First-principles data

Calculations on CuMgNi2O4 (I4/mmm) with r²SCAN+U (remark: not an altermagnet) yield a transport spin polarization for the optimal current direction of 0.00 %, a largest altermagnetic splitting between spin-up and spin-down bands of 0.00 eV and a mean altermagnetic band splitting of 0.000 eV. With DFT-r2SCAN, we obtain for Sc2Ti2O7(021) (C2/m, No. 12) a surface energy γ of 1.12 J m⁻². Calculations on Co3Ge (Fm-3m, No. 225) with DFT-r2SCAN yield a net spin moment of 1.11 μB/atom. With r²SCAN+rVV10, we obtain for Y(OH)2Cl (P21/m, No. 11) a density ρ of 3.76 g/cm3, a decomposition energy (negative if stable) of -57 meV/atom and a cohesive energy per atom of 5.03 eV per atom. With DFT-r2SCAN, we obtain for TiCoH3 (Cmcm) a net spin moment of 0.00 μB/atom. With DFT-r2SCAN, we obtain for VPd5Te (P4/mmm, No. 123) a density ρ of 9.98 g/cm3, a decomposition energy (negative if stable) of 38 meV/atom, a cohesive energy per atom of 4.19 eV per atom and a DOS at the Fermi level of 0.50 per eV per atom. Calculations on Cu3Cd2O5 (Cmmm, No. 65) with r²SCAN+U yield a calculated energy gap of 1.07 eV. With DFT-r2SCAN, we obtain for Tl2Ba2GeSe5 (P21) a formation enthalpy of -1.24 eV per atom. With DFT-r2SCAN, we obtain for Li2Mn2GeO5 (Imm2, No. 44) a mean atomic volume of 11.4 Å^3/atom. With DFT-r2SCAN, we obtain for Mn2Ni2SiSb (I-42d) a decomposition energy (negative if stable) of 134 meV/atom and a DOS at the Fermi level of 0.38 per eV per atom. With DFT-r2SCAN, we obtain for NiCrVO5 (C2/c, No. 15) a formation enthalpy of -2.15 eV per atom. With DFT-r2SCAN, we obtain for MnIr2Ga4 (R-3m, No. 166) a density ρ of 11.25 g/cm3, a decomposition energy (negative if stable) of -41 meV/atom, a cohesive energy per atom of 4.62 eV per atom and a DOS at the Fermi level of 0.25 per eV per atom.